Calculated properties

## R-3m KLaO2(0001) on P63/mmc MoS2(0001)
r2SCAN+rVV10 results
W_sep: 0.31 J/m^2
shortest distance across the interface: 3.18 Å
interfacial dipole energy: -2.78 eV